Relaxed structures from a DFT study of As on Ga's site at the perfect screw dislocation in GaAs (F-43m)

They can include metastable forms and reference structures, such as a clean host or a free molecule. Learned potentials proposed many of the starting structures, and made any amorphous part.

The defect in the dipole's cell (As289Ga287), relaxed in r2SCAN:
576
Lattice="21.2493 -19.6576 2.0034 20.655 19.6576 -2.0062 0 0 16.0337" pbc="T T T"
Ga 30.112 10.246 -0.984
As 27.779 9.49 -0.774
Ga 13.841 6.886 -0.674
As 13.846 9.339 -0.737
As 25.434 6.308 -0.641
Ga 16.157 10.179 -0.596
Ga 23.121 10.278 -0.587
As 16.155 12.634 -0.555
Ga 25.432 13.566 -0.602
As 18.51 6.13 -0.513
Ga 20.819 6.977 -0.508
As 20.81 9.431 -0.541
As 23.114 12.732 -0.517
Ga 18.463 13.48 -0.475
Ga 18.538 3.679 -0.374
As 18.44 15.933 -0.325
Ga 20.738 16.789 -0.3
Ga 40.725 0.405 0.023
As 20.658 19.237 -0.033
Ga 5.789 0.484 0.111
As 25.709 -3.666 0.407
Ga 14.132 -2.952 0.383
Ga 29.985 0.568 0.36
As 5.686 2.922 0.386
Ga 35.968 3.61 0.427
Ga 27.997 -2.788 0.621
As 33.657 2.736 0.596
Ga 8.004 3.691 0.624
As 11.862 -3.878 0.692
As 8.01 6.155 0.741
Ga 11.818 -6.292 0.769
As 30.411 -6.967 0.865
Ga 31.286 6.965 0.889
As 10.339 9.388 1
As 31.294 9.422 0.971
As 9.466 -6.958 1.112
Ga 10.332 6.929 1.072
Ga 32.713 -6.151 1.22
Ga 28.925 3.851 1.239
As 28.94 6.273 1.189
Ga 12.668 10.167 1.22
As 32.701 -3.667 1.32
As 12.729 2.783 1.332
Ga 26.617 10.292 1.278
As 26.566 3.11 1.356
As 15.018 6.091 1.376
Ga 24.293 7.027 1.421
As 17.324 9.382 1.425
As 24.293 9.478 1.404
As 26.618 12.752 1.355
Ga 14.981 13.45 1.436
Ga 7.044 -2.764 1.524
Ga 15.031 3.634 1.518
As 21.987 6.171 1.505
Ga 17.332 6.926 1.469
Ga 19.636 10.224 1.467
As 19.625 12.679 1.523
Ga 21.933 13.524 1.515
As 4.742 -3.633 1.58
Ga 35.03 -2.925 1.594
Ga 22.006 3.717 1.638
As 10.717 -0.566 1.66
As 19.709 2.86 1.666
As 21.898 15.975 1.677
As 34.878 -0.48 1.908
As 24.379 -0.382 1.944
Ga 12.952 0.369 1.919
As 17.515 -0.448 2.023
Ga 2.281 0.44 2.002
Ga 19.806 0.415 1.967
Ga 37.206 0.376 2.005
As 26.645 0.634 1.996
As 6.959 -0.331 2.095
As 20 -16.804 2.29
Ga 22.304 -15.953 2.307
As 22.244 -3.664 2.308
Ga 17.582 -2.899 2.278
As 22.279 -13.5 2.446
As 19.935 -6.978 2.447
As 15.28 -3.748 2.404
Ga 24.583 -2.853 2.378
As 37.157 2.816 2.383
Ga 4.531 3.728 2.409
Ga 17.62 -12.741 2.489
Ga 24.592 -12.667 2.522
As 17.62 -10.281 2.542
Ga 19.936 -9.438 2.495
Ga 15.287 -6.202 2.539
Ga 22.249 -6.129 2.461
As 15.302 -13.583 2.585
As 24.591 -10.211 2.556
As 26.916 -6.925 2.631
Ga 10.618 -2.911 2.611
Ga 26.906 -9.376 2.694
As 29.284 -3.697 2.701
As 9.176 3.01 2.726
Ga 32.427 3.609 2.725
Ga 12.969 -9.471 2.753
As 12.976 -7.022 2.77
Ga 29.257 -6.149 2.824
As 32.455 6.083 2.821
Ga 29.951 0.528 2.98
Ga 30.114 10.252 3.029
Ga 9.078 0.606 3.069
As 11.524 6.102 3.145
As 33.921 -7.039 3.216
Ga 8.293 -6.094 3.182
As 30.062 2.964 3.213
Ga 11.526 3.636 3.233
Ga 13.841 6.914 3.339
Ga 27.782 7.018 3.252
As 13.832 9.375 3.276
As 27.784 9.473 3.254
As 8.319 -3.624 3.359
Ga 31.571 -2.944 3.396
As 25.465 6.203 3.411
Ga 16.151 10.192 3.413
Ga 23.118 10.267 3.428
Ga 25.427 13.556 3.4
Ga 25.487 3.748 3.481
As 18.503 6.118 3.496
Ga 20.813 6.966 3.504
As 20.806 9.422 3.469
As 16.144 12.648 3.454
As 23.111 12.72 3.492
Ga 18.454 13.489 3.536
As 36.223 -3.754 3.576
Ga 3.545 -2.829 3.644
As 16.219 2.812 3.581
Ga 18.528 3.663 3.638
Ga 38.522 -2.902 3.697
As 23.188 2.898 3.654
As 18.424 15.944 3.688
Ga 20.725 16.797 3.715
As 38.449 -0.451 3.946
As 27.947 -0.642 3.961
As 3.385 -0.391 3.989
As 20.99 -0.419 3.984
Ga 16.273 0.374 3.965
Ga 40.742 0.405 3.998
Ga 23.272 0.452 3.963
As 20.631 19.244 3.992
As 13.945 -0.481 4.069
Ga 5.653 0.439 4.076
Ga 33.892 0.363 4.063
As 23.476 -16.77 4.287
Ga 18.815 -15.999 4.326
As 18.751 -3.723 4.295
Ga 21.053 -2.871 4.272
As 31.668 -0.59 4.335
Ga 18.767 -6.179 4.444
As 25.761 -3.674 4.448
Ga 14.086 -2.925 4.389
As 5.707 2.906 4.397
Ga 35.962 3.631 4.447
As 18.793 -13.543 4.472
As 25.759 -13.478 4.533
Ga 21.106 -12.7 4.458
As 21.101 -10.244 4.502
Ga 23.416 -9.409 4.543
As 16.457 -7.022 4.528
As 23.414 -6.953 4.489
Ga 14.128 -12.773 4.635
Ga 16.453 -9.479 4.563
Ga 25.73 -6.123 4.593
As 33.653 2.781 4.628
Ga 28.074 -12.665 4.708
As 14.14 -10.317 4.706
As 28.078 -10.215 4.721
As 11.751 -3.66 4.677
Ga 28.133 -2.941 4.674
Ga 7.997 3.828 4.686
Ga 11.764 -6.145 4.77
As 7.987 6.248 4.767
As 30.421 -7.001 4.897
Ga 31.274 6.931 4.891
Ga 30.409 -9.449 4.96
As 10.342 9.396 5.019
As 31.285 9.395 4.973
As 9.454 -6.942 5.13
Ga 10.335 6.942 5.083
Ga 32.77 -6.315 5.223
As 28.954 6.152 5.213
As 32.822 -3.9 5.307
Ga 28.937 3.682 5.319
Ga 12.667 10.172 5.267
Ga 26.604 10.294 5.284
As 12.721 2.733 5.37
As 15.012 6.072 5.38
Ga 24.297 6.998 5.428
As 17.322 9.378 5.428
As 24.291 9.456 5.411
As 26.601 12.745 5.366
Ga 7.063 -2.808 5.499
As 26.64 2.858 5.489
Ga 15.028 3.608 5.533
As 21.986 6.161 5.512
Ga 17.325 6.919 5.477
Ga 19.635 10.223 5.473
As 19.628 12.68 5.527
Ga 14.982 13.446 5.461
Ga 21.939 13.528 5.52
As 4.747 -3.65 5.58
Ga 35.082 -2.958 5.602
Ga 22.014 3.707 5.642
Ga 9.042 0.552 5.675
As 19.712 2.854 5.67
As 21.909 15.983 5.678
Ga 26.783 0.398 5.818
As 35.138 -0.508 5.939
Ga 19.8 0.405 5.936
As 17.515 -0.459 5.965
As 6.832 -0.389 6.026
As 24.453 -0.397 5.982
Ga 2.273 0.441 6.048
Ga 37.377 0.378 6.019
Ga 12.856 0.328 6.132
As 19.999 -16.807 6.293
Ga 22.302 -15.961 6.31
As 22.218 -3.689 6.313
Ga 17.57 -2.907 6.27
As 15.27 -3.761 6.383
Ga 24.525 -2.842 6.351
As 37.181 2.812 6.38
Ga 4.527 3.726 6.392
As 22.28 -13.507 6.452
Ga 17.621 -12.735 6.5
Ga 24.592 -12.671 6.532
Ga 19.933 -9.44 6.506
As 19.929 -6.984 6.46
Ga 15.28 -6.215 6.532
Ga 22.241 -6.144 6.467
As 15.305 -13.569 6.605
As 17.619 -10.278 6.555
As 24.585 -10.219 6.564
As 26.907 -6.957 6.638
Ga 12.958 -9.485 6.726
Ga 26.906 -9.409 6.7
As 12.962 -7.029 6.716
As 29.291 -3.777 6.746
As 9.171 2.864 6.659
Ga 10.615 -3.015 6.824
Ga 32.418 3.634 6.772
As 32.451 6.101 6.838
Ga 29.246 -6.209 6.866
As 31.645 -0.619 6.921
Ga 30.106 10.231 7.033
As 10.701 -0.591 7.083
Ga 8.27 -6.105 7.202
Ga 31.605 -3.046 7.212
Ga 11.48 3.634 7.21
As 11.507 6.095 7.152
Ga 27.77 7.015 7.223
As 27.775 9.464 7.244
As 33.919 -7.034 7.291
As 30.109 2.855 7.309
Ga 13.839 6.884 7.345
As 13.844 9.337 7.284
As 8.275 -3.649 7.399
As 25.469 6.16 7.408
Ga 16.155 10.18 7.422
Ga 23.123 10.269 7.428
Ga 25.43 13.563 7.414
Ga 25.491 3.692 7.514
As 18.51 6.126 7.502
Ga 20.819 6.97 7.509
As 20.809 9.426 7.475
As 16.153 12.635 7.464
As 23.113 12.726 7.499
Ga 18.46 13.482 7.542
As 36.217 -3.759 7.618
Ga 3.56 -2.821 7.646
As 16.242 2.816 7.594
Ga 18.54 3.673 7.641
Ga 38.513 -2.904 7.723
As 23.177 2.882 7.662
As 18.437 15.935 7.695
Ga 20.735 16.795 7.717
Ga 33.795 0.318 7.861
Ga 23.236 0.431 7.926
As 38.446 -0.457 8.021
As 3.483 -0.378 8.003
As 20.94 -0.422 7.987
As 27.786 -0.417 7.979
Ga 16.436 0.38 7.964
Ga 40.726 0.408 8.04
As 20.656 19.242 7.985
As 14.195 -0.506 8.053
Ga 5.788 0.483 8.13
As 23.468 -16.767 8.299
Ga 18.826 -15.987 8.332
As 18.729 -3.721 8.302
Ga 21.031 -2.871 8.272
Ga 29.987 0.543 8.317
As 25.707 -3.667 8.425
Ga 14.129 -2.956 8.397
As 5.686 2.921 8.405
Ga 35.969 3.606 8.442
As 18.801 -13.536 8.478
As 25.761 -13.477 8.546
Ga 21.112 -12.697 8.464
As 21.105 -10.243 8.509
As 16.441 -7.015 8.538
As 23.413 -6.952 8.496
Ga 18.753 -6.177 8.452
Ga 14.122 -12.75 8.648
Ga 16.444 -9.473 8.573
Ga 23.419 -9.407 8.552
Ga 25.73 -6.121 8.593
Ga 28.023 -2.828 8.552
As 33.661 2.73 8.61
Ga 8.003 3.689 8.643
As 14.121 -10.286 8.716
As 11.859 -3.883 8.707
Ga 28.07 -12.643 8.755
As 28.079 -10.197 8.751
Ga 11.814 -6.299 8.785
As 8.01 6.154 8.762
As 30.422 -6.997 8.928
Ga 31.283 6.955 8.908
Ga 30.419 -9.45 8.989
As 10.34 9.384 9.038
As 31.29 9.413 8.988
As 9.462 -6.97 9.128
Ga 10.332 6.925 9.1
Ga 32.723 -6.167 9.246
As 28.937 6.252 9.209
Ga 12.67 10.164 9.245
As 12.728 2.779 9.348
Ga 28.946 3.829 9.281
Ga 26.616 10.283 9.29
As 32.715 -3.683 9.353
As 15.017 6.088 9.392
Ga 24.304 6.997 9.416
As 17.324 9.381 9.44
As 24.296 9.456 9.409
As 26.618 12.745 9.369
Ga 7.044 -2.766 9.541
As 26.658 2.899 9.533
Ga 15.03 3.631 9.532
As 21.99 6.16 9.516
Ga 17.33 6.925 9.483
Ga 19.634 10.225 9.479
As 19.624 12.68 9.538
Ga 14.982 13.448 9.458
Ga 21.93 13.531 9.524
As 4.741 -3.635 9.597
Ga 35.039 -2.929 9.62
Ga 22.01 3.704 9.647
As 10.718 -0.569 9.676
As 19.709 2.853 9.68
As 21.897 15.98 9.69
As 34.883 -0.484 9.928
Ga 12.954 0.366 9.934
Ga 26.615 0.434 9.926
As 17.507 -0.453 10.037
As 24.346 -0.399 9.992
Ga 2.28 0.443 10.02
Ga 19.797 0.406 9.977
Ga 37.209 0.376 10.024
As 6.959 -0.332 10.112
As 19.999 -16.801 10.305
Ga 22.303 -15.951 10.323
As 22.202 -3.692 10.314
Ga 17.576 -2.904 10.293
As 15.275 -3.752 10.42
Ga 24.504 -2.839 10.357
As 37.16 2.817 10.399
Ga 4.531 3.732 10.426
As 22.28 -13.497 10.462
Ga 17.619 -12.744 10.506
Ga 24.592 -12.663 10.539
Ga 19.931 -9.445 10.512
As 19.924 -6.988 10.463
Ga 22.234 -6.146 10.472
As 15.302 -13.585 10.601
As 17.617 -10.285 10.559
As 24.592 -10.205 10.573
As 26.913 -6.91 10.646
Ga 15.283 -6.205 10.555
Ga 10.618 -2.914 10.627
Ga 26.907 -9.366 10.712
As 29.265 -3.63 10.695
As 9.177 3.008 10.743
Ga 32.47 3.638 10.747
Ga 12.965 -9.476 10.77
As 12.972 -7.026 10.787
Ga 29.242 -6.103 10.847
As 32.473 6.104 10.84
Ga 30.027 0.608 10.924
Ga 30.113 10.253 11.044
Ga 9.079 0.603 11.086
As 33.923 -7.042 11.245
Ga 8.292 -6.098 11.197
As 30.12 3.016 11.247
As 11.528 6.095 11.165
Ga 11.528 3.63 11.252
Ga 27.779 7.017 11.265
As 13.836 9.373 11.296
As 27.784 9.473 11.268
As 8.319 -3.628 11.374
Ga 31.565 -2.915 11.404
As 25.459 6.207 11.421
Ga 13.844 6.912 11.357
Ga 16.154 10.19 11.43
Ga 23.113 10.281 11.418
Ga 25.428 13.558 11.412
Ga 25.474 3.752 11.501
As 18.5 6.117 11.507
Ga 20.809 6.969 11.507
As 20.806 9.424 11.477
As 16.147 12.646 11.473
As 23.11 12.73 11.495
As 36.221 -3.755 11.604
As 16.215 2.81 11.594
Ga 18.521 3.661 11.645
Ga 18.456 13.489 11.552
Ga 38.519 -2.901 11.719
Ga 3.545 -2.827 11.66
As 23.177 2.899 11.671
As 18.426 15.943 11.706
Ga 20.726 16.798 11.731
As 27.912 -0.317 11.941
As 38.445 -0.45 11.968
As 3.386 -0.389 12.006
As 20.96 -0.42 12.009
Ga 16.273 0.372 11.983
Ga 40.739 0.407 12.018
Ga 23.231 0.451 11.96
As 20.632 19.245 12.009
As 13.945 -0.483 12.087
Ga 5.654 0.441 12.092
Ga 33.888 0.368 12.079
As 23.476 -16.767 12.304
Ga 18.818 -15.996 12.342
As 18.744 -3.725 12.314
Ga 21.043 -2.869 12.286
As 31.655 -0.568 12.339
As 25.701 -3.636 12.43
Ga 14.087 -2.927 12.407
As 5.708 2.908 12.413
As 18.796 -13.54 12.488
Ga 21.109 -12.696 12.476
As 21.104 -10.239 12.519
As 16.456 -7.02 12.546
As 23.414 -6.94 12.503
Ga 18.765 -6.179 12.461
Ga 28 -2.754 12.533
Ga 35.976 3.635 12.467
As 25.76 -13.473 12.551
Ga 16.457 -9.474 12.58
Ga 23.42 -9.399 12.56
Ga 25.729 -6.098 12.603
Ga 14.141 -12.761 12.651
Ga 28.075 -12.658 12.726
As 14.145 -10.309 12.724
As 28.077 -10.205 12.738
As 11.752 -3.66 12.694
As 33.671 2.787 12.651
Ga 7.998 3.829 12.701
Ga 11.764 -6.145 12.787
As 7.989 6.25 12.782
As 30.405 -6.956 12.919
Ga 31.283 6.946 12.908
Ga 30.399 -9.418 12.982
As 10.344 9.402 13.026
As 31.29 9.407 12.991
As 9.455 -6.942 13.146
Ga 10.336 6.946 13.095
Ga 32.762 -6.297 13.24
As 28.96 6.175 13.231
As 32.796 -3.881 13.327
Ga 28.951 3.71 13.343
Ga 12.668 10.18 13.281
Ga 26.606 10.305 13.294
As 12.724 2.731 13.388
As 15.015 6.071 13.397
Ga 24.269 7.063 13.401
As 17.325 9.377 13.444
As 24.28 9.503 13.406
As 26.603 12.755 13.38
Ga 7.065 -2.807 13.514
As 26.618 2.974 13.531
Ga 15.03 3.607 13.55
As 21.977 6.179 13.518
Ga 17.328 6.919 13.492
Ga 19.638 10.223 13.486
As 19.631 12.68 13.542
Ga 14.981 13.447 13.476
Ga 21.941 13.528 13.532
As 4.749 -3.648 13.594
Ga 35.066 -2.954 13.622
Ga 21.988 3.725 13.639
Ga 9.044 0.553 13.691
As 19.697 2.859 13.681
As 21.912 15.982 13.692
Ga 26.694 0.548 13.882
As 17.51 -0.457 13.99
As 35.121 -0.505 13.962
As 6.834 -0.387 14.042
As 24.428 -0.377 13.983
Ga 19.791 0.411 13.962
Ga 37.366 0.378 14.039
Ga 2.273 0.442 14.065
Ga 12.858 0.327 14.15
As 20 -16.804 14.31
Ga 22.304 -15.957 14.327
As 22.216 -3.677 14.331
Ga 17.575 -2.904 14.293
As 15.274 -3.757 14.404
Ga 24.518 -2.823 14.374
As 37.185 2.813 14.402
Ga 4.528 3.728 14.407
As 22.283 -13.502 14.469
Ga 17.626 -12.731 14.518
Ga 24.595 -12.662 14.549
Ga 19.937 -9.435 14.524
As 19.932 -6.978 14.478
Ga 22.245 -6.135 14.486
As 15.312 -13.565 14.622
As 17.624 -10.274 14.572
As 24.589 -10.207 14.581
As 26.904 -6.929 14.646
Ga 15.284 -6.211 14.551
Ga 12.963 -9.478 14.744
Ga 26.91 -9.388 14.714
As 12.965 -7.023 14.734
As 29.201 -3.606 14.709
As 9.172 2.865 14.674
Ga 10.617 -3.013 14.841
Ga 32.423 3.642 14.788
Ga 29.213 -6.084 14.851
As 31.615 -0.585 14.944
As 32.455 6.109 14.854
As 10.703 -0.589 15.1
Ga 8.273 -6.099 15.218
Ga 31.559 -3.01 15.217
Ga 11.481 3.634 15.225
As 11.51 6.095 15.163
Ga 27.776 7.047 15.237
As 33.915 -7.025 15.304
As 30.112 2.864 15.329
As 8.277 -3.644 15.415
Ga 25.402 3.894 15.443
As 36.214 -3.758 15.632
As 16.242 2.818 15.614
Ga 38.511 -2.905 15.739
Ga 3.562 -2.821 15.661
As 23.155 2.935 15.66
Ga 33.778 0.331 15.883
Ga 23.249 0.489 15.918
As 38.444 -0.458 16.037
As 3.484 -0.378 16.018
As 20.96 -0.4 16.013
As 27.726 -0.339 16.033
Ga 16.436 0.383 15.987
As 14.195 -0.503 16.074
As 23.469 -16.766 16.316
As 18.745 -3.71 16.323
Ga 21.052 -2.853 16.301
Ga 18.829 -15.987 16.352
As 18.803 -13.535 16.496
Ga 21.114 -12.695 16.482
As 21.107 -10.24 16.526
As 23.415 -6.946 16.515
Ga 18.762 -6.168 16.471
As 25.762 -13.475 16.561
Ga 16.449 -9.467 16.59
Ga 23.42 -9.403 16.571
As 16.449 -7.009 16.556
Ga 25.734 -6.124 16.615
Ga 14.127 -12.745 16.664
As 14.126 -10.28 16.732
Ga 28.071 -12.639 16.768
As 28.079 -10.191 16.761
Ga 30.415 -9.427 16.98
